Simulation summary

Q: What does AM05 give for ordered MgS0.5Se0.5 (I-42d)?
A: The cell volume per atom is 25.1 A^3/atom.